{"compound": "LaGa2 intermetallic", "space_group": "Fd-3m", "method": "N12-SX", "D(E) averaged from about 0.4 eV below to about 0.4 eV above EF [states/eV per atom]": 0.379}